compound	symmetry	functional	computed band gap [eV]
lanthanum silver oxysulfide	P4/nmm	HSE06	2.38
Ni3Rh3Cu	P63/m	r2SCAN	0.00
NaMnPdO4 (sodium manganese palladium oxide)	Imma	HSE06	2.01
FrAgPS3	C2/m	HSE06	3.08
Li4TaN3 (lithium tantalum nitride)	Ibca	HSE06	3.82
RbBrCl	I4/mmm	r2SCAN+rVV10	2.66
Fr3Co2Br8	R-3m	HSE06	0.00
RbLaF4 (rubidium lanthanum fluoride)	P4/mmm	HSE06	8.56
MnPt7Ge2Bi2	I4/mmm	r2SCAN	0.00
RbK2OBr	P4/mmm	HSE06	1.88
NiICl4	C2/c	HSE06	0.00
K2Mo9S11 (potassium molybdenum sulfide)	R-3c	r2SCAN	0.00